HLE17 predicts that a sheet of CaMgSbI has a computed widest gap near the Fermi level of 2.135 eV and a computed gap between filled and empty levels of 2.135 eV.
DFT (r2SCAN) gives the (100) surface of BaRuIrGe2 in I-4m2 (4.3 Å film) a surface energy of 1.4 J/m².
DFT (r2SCAN) gives an Al-on-Cd substitution (site 2 of 2) in Ba₂Cd₂As₃ in #12 (1 out of 12) a lattice constant a of 17.26 Å, a lattice constant b of 4.552 Å, a lattice constant c of 12.85 Å, a mean distance from the doped site to its 4 nearest neighbours of 2.565 Å and a change in volume per atom of -0.307 %.
DFT (PBEsol) predicts that ScNb₂B₄(010) surface in #71 (8.4 Å slab) has a computed band gap of 0.0 eV.
HSEsol gives NbW2S3Se3 in Cm a computed band gap of 0.0 eV.
TASK predicts that the (100) surface of Y5PdTe4 in I4/m (9.5 Å film) has a work function of 2.3 eV.
PBEsol+DMFT predicts that a Ba-on-Rb substitution in Rb₂VF₄ in #139 (1 out of 8) has a largest lasting moment of a d shell in the paramagnet of 2.975 μB and a largest instantaneous moment of a d shell of 2.992 μB.
DFT (r2SCAN) predicts that Al substituting for Ga (site 6 of 7) in InGa7PSb7 in Cm (1 in 14) has a lattice constant a of 28.24 Å, a lattice constant b of 4.321 Å, a lattice constant c of 7.482 Å, a mean distance from the doped site to its 4 nearest neighbours of 2.659 Å and a change in volume per atom of 0.158 %.
DD-RSH-CAM predicts that a Fe-on-Si substitution in thortveitite-type In₂Si₂O₇ (1 out of 8) has a computed widest gap near the Fermi level of 3.395 eV, a computed gap between filled and empty levels of 3.395 eV, a net spin moment of the cell of 4 μB and a largest spin moment on one atom of 3.807 μB.
DFT (r2SCAN) gives D024 ZrPt₃(0001) surface in #194 (6.9 Å slab) a work function of 5.0 eV.
DFT (PBEsol) predicts that an Al-on-Ge substitution (next to 2 Si and 2 Sn) in Sn₃Ge₂Si₇ in #6 (1 out of 4) has a substitution energy of 0.5 eV.
SG4 gives Sc₆SeS₅(010) surface in #12 (11.0 Å slab) a density of states within about 0.2 eV of the Fermi level of 0.403 states/eV per atom.
hybrid DFT (HSE06) gives a Zr-on-W substitution in WRh₃ in #194 (1 out of 6) a substitution energy of -2.2 eV.
DFT (PBEsol) gives C substituting for O (site 4 of 5) in monoclinic InVO4 in C2/m (1 in 16) (remark: doubtful: differences from other cells or methods may come from unequal k-meshes, smearings or other settings) a largest spin moment on one atom of 0.867 μB.
vdW-DF-C09 gives a Sb-on-Te substitution (10-fold site) in Tl₄PbTe₃ in #140 (Sb doping level: 16.7%) a computed gap between filled and empty levels of 0.000 eV.
SCAN+rVV10 gives Al3Ga5As7Sb in Pm (remark: doubtful: it includes the strain energy of another functional's geometry) a formation energy of -0.4 eV per atom.
DFT (LDA) predicts that a Sn-on-Sb substitution (site 2 of 2) in Ga₆P₃AsSb₂ in #156 (1 out of 6) (remark: doubtful: it includes the strain energy of another functional's geometry) has a substitution energy of 0.5 eV.
DFT (PBEsol) gives ordered Mg₁.₅Zn₀.₅Au(101) surface in #123 (9.4 Å slab) a work function of 4.0 eV.
SOGGA predicts that a neutral Ge-on-Pd antisite defect (site 2 of 3) in Sr₂Pd₄Ge₃Si in #115 (periodic cell with 30 atoms) has a density of states within about 0.4 eV of the Fermi level of 0.450 states/eV per atom.
DFT (PBEsol) predicts that a Bi-on-Ge substitution (4-fold site) in Ba₂Cu₄SnGe₃ in #21 (1 out of 9) has a substitution energy of 0.1 eV.
hybrid DFT (HSE06) gives a Mg-on-Ag substitution in AgTaS₃ in #63 (1 out of 6) a density of states within about 0.4 eV of the Fermi level of 0.121 states/eV per atom.
DFT (PBEsol) gives a Zr-on-Ca substitution in Sr₂Ca₆Ir in #225 (1 out of 24) a substitution energy of 1.1 eV.
SevenNet-0 (machine-learned potential) gives SrSn₅Te₆(010) surface in #12 (20.2 Å slab) a surface energy of 0.2 J/m².
DFT (PBEsol) predicts that SnGe₂(001) surface in #141 (H-capped slab of thickness 13.5 Å) has an ionization potential of 4.5 eV.
DFT (PBEsol) predicts that a neutral Al-on-B antisite (3-fold site) in Mn3AlB4 in Pmmm (32-atom cell) has a mean outward shift of the defect site's first shell of neighbours of 0.208 Å and a largest shift of a host atom of 0.225 Å.
DFT (PBEsol) gives Zr substituting for Sc in ScIn in P4/mmm (1 in 16) a density of states within about 0.4 eV of the Fermi level of 0.870 states/eV per atom.
HISS gives the (0001) surface of Ti4Ir2Co in R-3m (13.8 Å film) a computed band gap of 0.0 eV.
DFT (LDA) predicts that an I-on-S substitution (site 1 of 5) in a sheet of TiMo₂S₅Se (1 out of 15) (remark: doubtful) has a work function of 5.7 eV.
hybrid DFT (HSE06) gives a neutral O vacancy (1-fold site) in CdVO3 in Pnma (40-atom cell, from the pure elements) a formation energy of 4.8 eV.
DFT (LDA) gives a neutral Ga-site vacancy in La₈AgGa₂ in #2 (33-atom supercell, elemental reference states) (remark: doubtful: it includes the strain energy of another functional's geometry) a formation energy of 1.7 eV.
BLYP predicts that SrY₂O₄ in #227 has a hole mass (harmonic mean over directions) of 1.579 m_e.
DFT (LDA) gives a Pb-on-In substitution (11-fold site) in Ni₄Ag₃In₃ in #164 (1 out of 9) a density of states within about 0.4 eV of the Fermi level of 0.595 states/eV per atom.